Calculated properties

compound & symmetry & system & theory & result \\
\hline
ZrOTe & P4/nmm, tetragonal & sheet, 2 layers thick & HSE06+D3 & calculated smallest direct gap 1.613 eV; hole mass (harmonic mean over directions) 0.303 m_e \\
K2LaO6I & Fm-3m, cubic & - & r2SCAN0 & calculated widest gap near the Fermi level 5.474 eV; calculated gap between filled and empty levels 5.474 eV \\